ZrIrCo4 (F-43m, cubic), uniaxially strained by +1% along [001] / HISS / DOS near EF (about ±0.2 eV) 0.243 states/eV per atom / electron spin polarization in an energy window around EF -50.27 % / largest local magnetic moment (spin contribution) 2.243 μ_B
Cu2AuTe6 (P-31m), on the lattice of Pd2AuTe6 / HSE06 / DOS near EF (about ±0.2 eV) 0.439 states/eV per atom
HfNbSnS6 (P-31c, trigonal) / SCAN+rVV10 (remark: doubtful: it includes the strain energy of another functional's geometry) / E_form -1.12 eV per atom
Pd6CuAl2 (Fmmm, orthorhombic) / PBEsol (remark: without LO-TO splitting) / ω_max(Γ) 319 cm-1
SiSbTe3 (Cm), Cm order with 63% unlike pairs / OFR2 (remark: doubtful: it includes the strain energy of another functional's geometry) / E_form -0.01 eV per atom
Sr2Pd4Si3 (I-4m2, tetragonal) / PET-OMat-S (machine-learned potential) / bulk elastic modulus 81 GPa
BaMgAu (P-62m, hexagonal), uniaxially strained by -1.5% along [11-20] / PBEsol / average volume per atom 27.9 Å^3/atom
Hf6Ga2C (P4/mmm), on the lattice of Ti6Ga2C / r2SCAN / average nearest-neighbor distance 2.418 Å / first-shell ⟨d⟩ at the Hf site 2.703 Å